Computed values

[r2SCAN+rVV10] TaNbRu2 [P4/mmm] (remark: doubtful: it includes the strain energy of another functional's geometry): ΔHf = -0.31 eV per atom
[DFT-PBEsol] In2AsN [P4/mmm]: volume = 17.9 Å³/atom
[DFT-PBEsol] Sc3InN4 [P4/mmm], (110) face, film 6.8 angstroms in thickness: E_surf = 1.19 J m-2
[optB88-vdW] Co2B, (101) film, about 8 Å thick: electronic density of states near the Fermi level (within about 0.2 eV) = 1.221 states/eV per atom, spin polarization P close to the Fermi level = -57.11 %, maximum atom-resolved spin moment = 1.167 Bohr magnetons
[AM05] Ba2ZrTiO6 [Fm-3m], Hf substituting for Ti, 1 in 4 (remark: doubtful: it includes the strain energy of another functional's geometry): ΔE_sub = -1.32 eV
[DFT-PBE] wurtzite CdTe [P63mc], (11-20) surface, 9.4 Å film: E_surf = 0.17 J m-2
[PET-OMat-S (machine-learned potential)] Ta2W4C5N [Cm]: polycrystalline transverse sound velocity = 3.936 km/s, elastic-constant Debye temperature TD = 586.6 K
[DFT-HSE06] Pb6Sn4SeS3Te6 [C2] (remark: doubtful: it includes the strain energy of another functional's geometry): enthalpy of mixing ΔH_mix from the Imm2 end members Pb3Sn2Se2Te3 and Pb3Sn2S2Te3 = 0.459 meV per atom
[DFT-r2SCAN] HfSnSe2Te2 [P2/m], two-dimensional crystal, 1L (remark: doubtful: the k-mesh, or the interpolation on it, may be too coarse): electronic density of states near the Fermi level (within about 0.2 eV) = 0.253 states/eV per atom
[DFT-PBEsol] SrCo2As2 [I4/mmm], (101) face, film 11.1 angstroms in thickness: E_vac − EF = 4.30 eV
[DFT-PBEsol] half-Heusler lithium zinc phosphide, neutral vacancy on the phosphorus sublattice, 24-site supercell (remark: doubtful): total spin moment ms of the cell = 0.155 Bohr magnetons, maximum atom-resolved spin moment = 0.008 Bohr magnetons
[PBE+D3(BJ)] W2S3Se [Pmm2], Sb substituting for W (site 1 of 4), 25% Sb: unit-cell edge length a = 3.259 angstrom, unit-cell parameter b = 12.22 angstrom, lattice parameter c = 5.853 angstrom, ⟨dNN⟩ (dopant site, 6-fold coordination) = 2.599 angstrom, volume change per atom = 7.623 %